SiMe3F adsorbed on bare cubic TaN(100), distorted, coverage 0.65 per nm², intact
functional: vdW-DF2
remark: the thin slab distorts; the surface is metastable, as it has a lower form; at best metastable, as a reacted form is lower in r2SCAN+rVV10
shortest adsorbate–surface F–Ta distance: 2.33 Å